DFT results

## dissociative electron attachment to gas-phase YBr yielding Br⁻ and Y
ωB97M-V//ωB97X-D3(BJ) results
remark: not checked against measurements; an atom's spin-orbit lowering may be too small
Eth (thermochemical, 0 K): 1.21 eV

## Cu2O(100) with 5.6 bridging OH/nm² (model of native copper oxide), reaction O-H* + HfCl4 → O-HfCl3* + HCl at a full inhibitor layer of acetylacetone (enol) (bound by Hacac + OH* → C5H7O2* + H2O; 2.8 per nm²), 1.43 nm² cell
HSE06-D3(BJ)//r2SCAN+rVV10 results
remark: not checked against measurements
transition-state energy relative to the separated reactants: 0.55 eV
ΔE‡ (from the adsorbed state): 0.99 eV
change in transition-state energy due to the inhibitor (inhibited − uninhibited, most favorable site on each): 1.48 eV
reaction energy before product desorption, relative to the separated reactants: 0.47 eV
net reaction energy with reactants and products at infinite separation: -0.03 eV